monoclinic OsRuAs4 (space group P2/m); PBEsol; ΘD (elastic): 453.4 K
rhombohedral InGa3Sb2As2 (space group R3m); PBEsol; ΘD (elastic): 261.8 K
hexagonal RbNaS (space group P-6m2); PBEsol; ΘD (elastic): 204.6 K
CdHg4S3Te2 (space group Cm); SevenNet-l3i5 (machine-learned potential); ΘD (elastic): 142.9 K
orthorhombic GaAl3N3P (space group Amm2); vdW-DF3-opt2; ΘD (elastic): 680.0 K
SrZnSi2N4 (space group I-4); PBEsol; ΘD (elastic): 548.4 K
SrCa2Te3 (space group P-3m1); GAM; ΘD (elastic): 218.5 K
MgBeGe2As4 (space group I-4); PBEsol; ΘD (elastic): 327.7 K
FrRb2Ag3Sb2 (space group R-3m); PBEsol; ΘD (elastic): 135.1 K
Ba2AgP (space group R3m); PBEsol; ΘD (elastic): 158.7 K
tetragonal SrZrAu2 (space group P4/mmm); HSE06; ΘD (elastic): 195.7 K
tetragonal YAgCu (space group I4mm); PBEsol; ΘD (elastic): 255.2 K
orthorhombic KTlCu2Cl4 (space group I222); PBEsol; ΘD (elastic): 132.7 K
orthorhombic Ba2Pt2RhAuB4 (space group C222); HSE06; ΘD (elastic): 286.6 K
trigonal Ba2CaTe3 (space group P-3m1); LDA; ΘD (elastic): 198.6 K
trigonal YSc4AlN6 (space group P-3m1); r2SCAN; ΘD (elastic): 819.8 K